AuCu2In [P4/mmm, no. 123]; hybrid DFT (HSE06) (remark: doubtful: it includes the strain energy of another functional's geometry); formation energy -0.12 eV per atom
AuCo2In [P4/mmm, no. 123]; DFT (PBEsol); density 12.62 g/cm³; mean distance to the nearest neighbour 2.674 Å; lattice constant a 3.976 Å; lattice constant c 3.576 Å; mean distance from the Co site to its 12 nearest neighbours 2.720 Å
MoAl3 [P4/mmm]; DFT (r2SCAN) (remark: doubtful); density of states within about 0.2 eV of the Fermi level 0.488 states/eV per atom; mean Fermi velocity 5.614 10⁵ m/s
BaCaZn [P4/nmm, no. 129]; DFT (r2SCAN); resistivity from phonons at 300 K (in the basal plane) 48.26 μΩ cm; resistivity from phonons at 300 K (along c) 64.74 μΩ cm; electron-phonon coupling constant λ 0.476; electrons' mean free path at 300 K 4.252 nm